Computed values

## MgBrAt in C2/m, sheet, 2 layers
r2SCAN+D3(BJ) results
E_vac − E_VBM: 6.02 eV

## SrLaPd₂As₂ in P3̄m1, no. 164, (112̄0) surface plane, 6.5 Å film
mTASK results
work function: 3.22 eV

## NaPt3O4 in Pm-3n, Mn substituting for Pt, 1 in 12
r2SCAN results
substitution energy: -3.03 eV

## Mg₅S₃Te₂ in Immm, no. 71
PET-OMat-S (machine-learned potential) results
volume: 21.3 Å^3/atom